Relaxed structures from a DFT study of these cases, among others:
- the reaction 1/2 O2(g) → O(surface) on initially bare Al(110), after adsorbing 1.1 O per nm²
- the reaction O(g) → O(surface) on initially bare Al(110), after adsorbing 1.1 O per nm²
- the reaction H2O(g) → O(surface) + H2(g) on initially bare Al(110), after adsorbing 1.1 O per nm²
- the removal of one surface atom as Al(g) on initially bare Al(110), after adsorbing 1.1 O per nm²
- the removal of one surface atom as AlO(g) on initially bare Al(110), after adsorbing 1.1 O per nm²
- the removal of one surface atom as Al(g) on bare Al(110)
- the reaction 1/2 O2(g) → O(surface) on initially bare Al(110), after adsorbing 2.2 O per nm²
- the reaction O(g) → O(surface) on initially bare Al(110), after adsorbing 2.2 O per nm²

They can include metastable forms and reference structures, such as a clean host or a free molecule. Learned potentials proposed many of the starting structures, and made any amorphous part.

The surface at one coverage (Al64O), relaxed in r2SCAN+rVV10 with the first 24 atoms held:
65
Lattice="11.281 0 0 0 7.9769 0 0 0 29" pbc="T T F"
Al 1.41 1.994 2
Al 4.23 1.994 2
Al 7.051 1.994 2
Al 9.871 1.994 2
Al 1.41 5.983 2
Al 4.23 5.983 2
Al 7.051 5.983 2
Al 9.871 5.983 2
Al 0 0 3.41
Al 2.82 0 3.41
Al 5.641 0 3.41
Al 8.461 0 3.41
Al 0 3.988 3.41
Al 2.82 3.988 3.41
Al 5.641 3.988 3.41
Al 8.461 3.988 3.41
Al 1.41 1.994 4.82
Al 4.23 1.994 4.82
Al 7.051 1.994 4.82
Al 9.871 1.994 4.82
Al 1.41 5.983 4.82
Al 4.23 5.983 4.82
Al 7.051 5.983 4.82
Al 9.871 5.983 4.82
Al 0 0 6.229
Al 2.82 0 6.229
Al 5.637 0 6.22
Al 8.464 0 6.22
Al 2.822 3.99 6.22
Al 5.639 3.987 6.228
Al 8.462 3.987 6.228
Al 11.279 3.99 6.22
Al 1.41 1.993 7.628
Al 4.227 2 7.633
Al 7.051 1.998 7.636
Al 9.874 2 7.633
Al 4.232 5.981 7.641
Al 7.051 5.987 7.642
Al 9.87 5.981 7.641
Al 1.41 5.97 7.671
Al 5.635 0 9.032
Al 8.467 0 9.032
Al 0.013 3.997 9.04
Al 2.808 3.997 9.04
Al 5.641 3.992 9.025
Al 8.46 3.992 9.025
Al 0.002 7.962 9.042
Al 2.818 7.962 9.042
Al 4.253 2.027 10.447
Al 9.848 2.027 10.447
Al 1.41 2.012 10.451
Al 7.051 2.011 10.482
Al 4.232 5.976 10.486
Al 7.051 5.984 10.491
Al 9.87 5.976 10.486
Al 1.41 6.003 10.735
Al 5.655 0.018 11.818
Al 8.447 0.018 11.818
Al 2.95 0.08 11.795
Al 11.152 0.08 11.795
Al 2.846 3.92 11.829
Al 11.256 3.92 11.829
Al 5.65 3.991 11.821
Al 8.451 3.991 11.821
O 1.41 7.198 12.228

The surface at one coverage (Al64O2), relaxed in r2SCAN+rVV10 with the first 24 atoms held:
66
Lattice="11.281 0 0 0 7.9769 0 0 0 29" pbc="T T F"
Al 1.41 1.994 2
Al 4.23 1.994 2
Al 7.051 1.994 2
Al 9.871 1.994 2
Al 1.41 5.983 2
Al 4.23 5.983 2
Al 7.051 5.983 2
Al 9.871 5.983 2
Al 0 0 3.41
Al 2.82 0 3.41
Al 5.641 0 3.41
Al 8.461 0 3.41
Al 0 3.988 3.41
Al 2.82 3.988 3.41
Al 5.641 3.988 3.41
Al 8.461 3.988 3.41
Al 1.41 1.994 4.82
Al 4.23 1.994 4.82
Al 7.051 1.994 4.82
Al 9.871 1.994 4.82
Al 1.41 5.983 4.82
Al 4.23 5.983 4.82
Al 7.051 5.983 4.82
Al 9.871 5.983 4.82
Al 2.825 0 6.221
Al 5.639 0.003 6.215
Al 8.464 0.003 6.215
Al 2.825 3.989 6.221
Al 5.639 3.986 6.215
Al 8.464 3.985 6.215
Al 11.277 3.99 6.221
Al 11.277 7.976 6.221
Al 1.41 1.994 7.648
Al 4.24 1.994 7.647
Al 9.864 1.994 7.647
Al 1.412 5.983 7.634
Al 4.238 5.983 7.612
Al 7.052 5.983 7.587
Al 9.866 5.983 7.616
Al 7.051 1.994 7.658
Al 2.825 0.013 9.023
Al 11.279 0.011 9.024
Al 2.825 3.975 9.022
Al 11.279 3.978 9.024
Al 5.662 0.022 9.053
Al 8.442 0.023 9.05
Al 5.662 3.966 9.052
Al 8.442 3.965 9.05
Al 4.179 5.982 10.368
Al 7.055 5.982 10.36
Al 9.925 5.983 10.378
Al 1.413 1.994 10.506
Al 4.273 1.994 10.517
Al 9.834 1.994 10.513
Al 1.412 5.983 10.48
Al 7.048 1.993 11.089
Al 0.022 4.004 11.817
Al 2.809 4.006 11.816
Al 5.511 4.193 11.826
Al 8.602 4.177 11.822
Al 5.511 7.77 11.826
Al 8.602 7.786 11.823
Al 0.022 7.961 11.817
Al 2.81 7.959 11.816
O 7.054 0.602 12.344
O 7.053 3.385 12.343

The surface at one coverage (Al64O4), relaxed in r2SCAN+rVV10 with the first 24 atoms held:
68
Lattice="11.281 0 0 0 7.9769 0 0 0 29" pbc="T T F"
Al 1.41 1.994 2
Al 4.23 1.994 2
Al 7.051 1.994 2
Al 9.871 1.994 2
Al 1.41 5.983 2
Al 4.23 5.983 2
Al 7.051 5.983 2
Al 9.871 5.983 2
Al 0 0 3.41
Al 2.82 0 3.41
Al 5.641 0 3.41
Al 8.461 0 3.41
Al 0 3.988 3.41
Al 2.82 3.988 3.41
Al 5.641 3.988 3.41
Al 8.461 3.988 3.41
Al 1.41 1.994 4.82
Al 4.23 1.994 4.82
Al 7.051 1.994 4.82
Al 9.871 1.994 4.82
Al 1.41 5.983 4.82
Al 4.23 5.983 4.82
Al 7.051 5.983 4.82
Al 9.871 5.983 4.82
Al 0.007 -0.001 6.186
Al 2.841 3.997 6.214
Al 5.644 3.992 6.235
Al 8.44 3.999 6.229
Al 11.277 3.994 6.164
Al 2.85 7.967 6.235
Al 5.642 7.973 6.241
Al 8.434 7.972 6.213
Al 1.455 1.992 7.575
Al 4.255 1.973 7.636
Al 7.035 1.988 7.645
Al 9.829 1.994 7.574
Al 1.413 5.987 7.603
Al 9.867 5.992 7.58
Al 4.237 6.002 7.68
Al 7.063 6 7.691
Al 0.001 0.083 8.927
Al 11.269 3.923 8.881
Al 2.855 3.962 9.02
Al 8.493 0.047 9.061
Al 5.652 4.002 9.064
Al 8.456 3.971 9.092
Al 2.786 7.975 9.084
Al 5.695 7.971 9.13
Al 9.798 5.954 10.284
Al 1.41 2.071 10.413
Al 9.9 2.072 10.449
Al 1.48 5.865 10.354
Al 4.262 1.971 10.494
Al 7.107 2.04 10.606
Al 4.223 6.03 10.6
Al 7.132 5.971 10.677
O 11.247 6 11.352
Al 5.653 3.996 11.822
Al 5.686 0.035 11.894
Al 2.739 0.07 11.888
Al 8.595 0.076 11.924
Al 2.965 3.931 11.863
Al 0.022 1.251 12.739
Al 0.025 6.574 13.046
O 1.294 7.869 12.989
O 10.038 7.873 13.051
Al 0.776 3.669 13.376
O 0.136 5.145 13.96

The surface at one coverage (Al64O6), relaxed in r2SCAN+rVV10 with the first 24 atoms held:
70
Lattice="11.281 0 0 0 7.9769 0 0 0 29" pbc="T T F"
Al 1.41 1.994 2
Al 4.23 1.994 2
Al 7.051 1.994 2
Al 9.871 1.994 2
Al 1.41 5.983 2
Al 4.23 5.983 2
Al 7.051 5.983 2
Al 9.871 5.983 2
Al 0 0 3.41
Al 2.82 0 3.41
Al 5.641 0 3.41
Al 8.461 0 3.41
Al 0 3.988 3.41
Al 2.82 3.988 3.41
Al 5.641 3.988 3.41
Al 8.461 3.988 3.41
Al 1.41 1.994 4.82
Al 4.23 1.994 4.82
Al 7.051 1.994 4.82
Al 9.871 1.994 4.82
Al 1.41 5.983 4.82
Al 4.23 5.983 4.82
Al 7.051 5.983 4.82
Al 9.871 5.983 4.82
Al 0.012 0.002 6.21
Al 2.811 0 6.218
Al 5.642 0.002 6.187
Al 0.012 3.987 6.21
Al 2.811 3.988 6.218
Al 5.642 3.986 6.188
Al 8.473 4.002 6.209
Al 8.473 7.963 6.209
Al 1.415 1.994 7.646
Al 4.209 1.994 7.588
Al 7.068 1.994 7.592
Al 9.859 1.994 7.601
Al 1.398 5.983 7.605
Al 4.219 5.983 7.581
Al 7.038 5.983 7.639
Al 9.872 5.982 7.679
Al 5.648 0.042 8.995
Al 11.238 0.071 9.035
Al 5.648 3.946 8.995
Al 11.238 3.918 9.035
Al 8.456 4.01 9.024
Al 8.456 7.956 9.024
Al 2.804 0.025 9.093
Al 2.804 3.964 9.093
Al 1.097 5.983 10.325
Al 4.229 5.983 10.262
Al 4.221 1.994 10.402
Al 7.125 1.994 10.37
Al 1.394 1.994 10.62
Al 9.831 1.994 10.55
Al 9.339 5.982 10.782
Al 6.941 4.599 11.362
Al 6.941 7.366 11.361
Al 11.049 4.05 11.791
Al 11.049 7.915 11.791
Al 2.411 4.315 11.899
Al 2.411 7.651 11.899
O 4.554 1.994 12.142
Al 4.73 5.983 12.808
O 6.014 4.577 12.923
O 6.014 7.389 12.923
O 3.573 4.518 13.257
O 3.573 7.447 13.257
Al 4.879 0.712 13.411
Al 4.879 3.277 13.411
O 5.123 1.994 14.537

The surface at one coverage (Al64O8), relaxed in r2SCAN+rVV10 with the first 24 atoms held:
72
Lattice="11.281 0 0 0 7.9769 0 0 0 29" pbc="T T F"
Al 1.41 1.994 2
Al 4.23 1.994 2
Al 7.051 1.994 2
Al 9.871 1.994 2
Al 1.41 5.983 2
Al 4.23 5.983 2
Al 7.051 5.983 2
Al 9.871 5.983 2
Al 0 0 3.41
Al 2.82 0 3.41
Al 5.641 0 3.41
Al 8.461 0 3.41
Al 0 3.988 3.41
Al 2.82 3.988 3.41
Al 5.641 3.988 3.41
Al 8.461 3.988 3.41
Al 1.41 1.994 4.82
Al 4.23 1.994 4.82
Al 7.051 1.994 4.82
Al 9.871 1.994 4.82
Al 1.41 5.983 4.82
Al 4.23 5.983 4.82
Al 7.051 5.983 4.82
Al 9.871 5.983 4.82
Al 0.012 3.995 6.199
Al 2.817 3.991 6.211
Al 5.633 4.014 6.178
Al 8.469 4.003 6.219
Al 0.013 7.972 6.223
Al 2.819 7.962 6.231
Al 5.648 7.962 6.231
Al 8.473 7.956 6.2
Al 7.044 2 7.534
Al 1.423 1.982 7.597
Al 4.243 1.96 7.603
Al 9.893 2.008 7.566
Al 1.432 5.996 7.663
Al 4.253 6.003 7.68
Al 7.031 5.973 7.687
Al 9.842 5.98 7.673
Al 8.368 0.013 8.962
Al 5.637 3.94 8.968
Al 0.011 4.042 9.002
Al 2.854 4.039 9.028
Al 8.434 3.984 9.085
Al -0.001 7.895 9.065
Al 2.912 7.947 9.101
Al 5.635 7.316 9.754
Al 6.944 1.878 10.275
Al 9.906 1.898 10.265
Al 1.363 2.013 10.321
Al 4.279 1.966 10.395
Al 9.799 5.958 10.645
Al 1.438 6.081 10.669
O 5.647 6.423 11.321
Al 2.648 3.871 11.71
Al 8.5 3.49 11.807
Al 11.217 3.878 11.774
O 8.584 6.625 11.807
Al 0.03 0.244 11.904
Al 2.682 0.346 11.868
Al 8.49 0.472 12.062
O 7.244 4.393 12.641
Al 4.411 6.229 12.64
Al 7.003 6.23 12.584
O 3.97 4.499 12.697
Al 5.513 1.048 12.948
O 7.008 0.072 13.048
O 4.025 7.924 13.031
Al 5.631 4.048 13.419
O 5.698 5.806 13.828
O 5.521 2.439 13.922

The surface at one coverage (Al64O12), relaxed in r2SCAN+rVV10 with the first 24 atoms held:
76
Lattice="11.281 0 0 0 7.9769 0 0 0 29" pbc="T T F"
Al 1.41 1.994 2
Al 4.23 1.994 2
Al 7.051 1.994 2
Al 9.871 1.994 2
Al 1.41 5.983 2
Al 4.23 5.983 2
Al 7.051 5.983 2
Al 9.871 5.983 2
Al 0 0 3.41
Al 2.82 0 3.41
Al 5.641 0 3.41
Al 8.461 0 3.41
Al 0 3.988 3.41
Al 2.82 3.988 3.41
Al 5.641 3.988 3.41
Al 8.461 3.988 3.41
Al 1.41 1.994 4.82
Al 4.23 1.994 4.82
Al 7.051 1.994 4.82
Al 9.871 1.994 4.82
Al 1.41 5.983 4.82
Al 4.23 5.983 4.82
Al 7.051 5.983 4.82
Al 9.871 5.983 4.82
Al 2.833 4.004 6.227
Al 5.657 4.011 6.203
Al 8.457 4.006 6.207
Al 11.269 4.014 6.207
Al 5.652 7.949 6.22
Al 2.837 7.966 6.189
Al 8.458 7.96 6.202
Al 11.27 7.96 6.222
Al 1.362 2.002 7.548
Al 4.28 1.99 7.542
Al 7.069 1.97 7.585
Al 9.858 1.992 7.585
Al 1.429 5.992 7.608
Al 9.881 6.005 7.637
Al 4.197 5.971 7.714
Al 7.05 6.004 7.668
Al 2.775 0.227 9
Al 5.712 3.915 8.981
Al 0.027 3.971 9.036
Al 5.687 0.048 9.092
Al 11.277 0.07 9.089
Al 2.81 3.675 9.121
Al 8.512 3.976 9.098
Al 8.476 0.035 9.152
Al 1.793 5.995 10.299
Al 9.839 5.981 10.4
Al 7.148 2.048 10.467
Al 9.911 2.036 10.495
Al 7.071 5.927 10.468
Al 4.35 4.966 10.984
Al 4.024 7.516 11.198
Al 3.052 2.388 11.525
O 4.075 1.044 12.169
O 6.796 2.193 12.215
O 10.236 2.152 12.247
O 3.994 3.749 12.243
Al 0.203 6.141 12.424
O 1.71 2.316 12.673
Al 6.048 6.421 12.814
Al 5.61 1.091 13.095
Al 0.298 1.303 13.129
O 0.357 7.611 13.258
O 0.118 4.67 13.422
Al 6.904 3.428 13.561
Al 10.092 3.398 13.577
O 5.839 4.905 13.789
Al 1.396 3.52 14.018
O 8.501 3.748 13.999
Al 4.366 3.843 13.988
O 5.497 2.459 14.284
O 0.03 2.436 14.523
O 2.851 4.015 14.741

The surface at one coverage (Al64O16), relaxed in r2SCAN+rVV10 with the first 24 atoms held:
80
Lattice="11.281 0 0 0 7.9769 0 0 0 29" pbc="T T F"
Al 1.41 1.994 2
Al 4.23 1.994 2
Al 7.051 1.994 2
Al 9.871 1.994 2
Al 1.41 5.983 2
Al 4.23 5.983 2
Al 7.051 5.983 2
Al 9.871 5.983 2
Al 0 0 3.41
Al 2.82 0 3.41
Al 5.641 0 3.41
Al 8.461 0 3.41
Al 0 3.988 3.41
Al 2.82 3.988 3.41
Al 5.641 3.988 3.41
Al 8.461 3.988 3.41
Al 1.41 1.994 4.82
Al 4.23 1.994 4.82
Al 7.051 1.994 4.82
Al 9.871 1.994 4.82
Al 1.41 5.983 4.82
Al 4.23 5.983 4.82
Al 7.051 5.983 4.82
Al 9.871 5.983 4.82
Al 2.825 0.017 6.21
Al 5.642 0.003 6.173
Al 8.471 -0.001 6.207
Al 2.818 3.964 6.172
Al 5.639 3.99 6.184
Al 8.472 3.978 6.188
Al 11.275 3.999 6.18
Al 0.001 7.974 6.183
Al 4.243 1.994 7.628
Al 7.049 1.975 7.618
Al 9.896 1.98 7.6
Al 1.443 5.994 7.562
Al 4.202 5.988 7.587
Al 7.076 5.99 7.568
Al 1.414 2.002 7.654
Al 9.793 6.007 7.713
Al 0.003 4.033 8.937
Al 0.001 7.947 8.943
Al 5.666 7.95 8.925
Al 8.456 3.838 9.02
Al 2.858 4.01 8.993
Al 5.647 3.987 8.965
Al 2.856 0.183 9.212
Al 8.469 0.228 9.251
Al 1.481 5.926 10.322
Al 7.101 5.943 10.277
Al 4.287 5.92 10.41
O 2.954 0.978 10.859
Al 9.809 5.467 10.855
Al 3.106 2.717 11.223
Al 8.877 2.757 11.415
Al 8.752 0.047 11.923
O 9.861 4.107 12.071
O 9.929 1.449 12.235
O 9.967 6.745 12.22
Al 3.069 7.771 12.178
O 4.541 2.767 12.282
O 1.637 2.891 12.269
O 7.387 2.761 12.405
Al 0.444 6.645 12.594
Al 5.896 6.768 12.609
O 7.161 0.123 12.831
Al 0.335 1.743 12.827
Al 5.938 1.613 12.933
O 4.677 0.128 12.984
O 1.278 0.208 12.978
O 5.918 5.189 13.529
Al 4.634 3.875 13.708
Al 1.529 3.952 13.742
Al 7.205 3.881 13.825
Al 10.196 4.235 13.823
O 0.379 5.341 13.796
O 0.089 2.891 14.186
O 3.094 4.263 14.301
O 5.891 2.764 14.39
O 8.669 4.342 14.554

The surface at one coverage (Al64O24), relaxed in r2SCAN+rVV10 with the first 24 atoms held:
88
Lattice="11.281 0 0 0 7.9769 0 0 0 29" pbc="T T F"
Al 1.41 1.994 2
Al 4.23 1.994 2
Al 7.051 1.994 2
Al 9.871 1.994 2
Al 1.41 5.983 2
Al 4.23 5.983 2
Al 7.051 5.983 2
Al 9.871 5.983 2
Al 0 0 3.41
Al 2.82 0 3.41
Al 5.641 0 3.41
Al 8.461 0 3.41
Al 0 3.988 3.41
Al 2.82 3.988 3.41
Al 5.641 3.988 3.41
Al 8.461 3.988 3.41
Al 1.41 1.994 4.82
Al 4.23 1.994 4.82
Al 7.051 1.994 4.82
Al 9.871 1.994 4.82
Al 1.41 5.983 4.82
Al 4.23 5.983 4.82
Al 7.051 5.983 4.82
Al 9.871 5.983 4.82
Al 8.453 0.011 6.148
Al 5.646 7.944 6.143
Al 2.814 7.972 6.141
Al 2.84 4 6.168
Al 5.65 4.005 6.216
Al 8.448 3.99 6.201
Al 11.273 4.002 6.205
Al 11.274 7.962 6.205
Al 1.391 2.006 7.543
Al 4.272 1.975 7.521
Al 7.022 1.995 7.603
Al 9.927 2.014 7.583
Al 1.462 5.942 7.607
Al 9.805 5.988 7.562
Al 4.272 6.003 7.653
Al 7.028 6.002 7.691
Al 2.804 0.025 8.87
Al 8.478 0.066 8.909
Al 2.992 3.989 8.9
Al 8.372 3.997 8.972
Al 5.617 7.973 9.004
Al 11.27 7.38 9.333
Al 11.24 4.505 9.468
Al 5.643 4.892 9.818
Al 1.239 1.865 10.115
Al 7.032 2.046 10.512
O 2.676 0.829 10.572
O 8.371 0.807 10.626
O 5.609 0.872 10.645
O 11.212 5.991 10.559
O 0.003 0.656 10.697
O 0.348 3.287 10.776
Al 4.11 0.805 11.586
Al 9.807 0.84 11.609
Al 5.269 3.482 12.043
O 6.928 2.768 12.215
Al 5.571 6.164 12.288
Al 11.119 6.258 12.29
O 4.062 2.279 12.549
Al 11.124 3.386 12.453
O 9.778 2.267 12.621
O 4.197 7.307 12.564
O 9.837 7.434 12.693
O 10.305 4.845 12.96
O 1.362 6.15 13.13
O 4.925 4.747 13.209
O 1.344 3.364 13.312
O 7.029 6.326 13.325
Al 8.173 2.475 13.478
Al 2.73 7.145 13.66
Al 2.728 2.364 13.785
Al 8.416 7.377 13.807
O 2.265 0.758 13.94
O 7.897 0.955 14.141
Al 1.662 4.77 14.544
O 8.389 3.839 14.564
Al 9.911 4.875 14.738
Al 7.278 5.244 14.809
Al 4.369 4.791 14.948
O 3.064 5.987 14.929
O 3.131 3.537 15.016
O 8.803 6.223 15.1
O 0.171 4.746 15.428
O 5.877 4.986 15.716
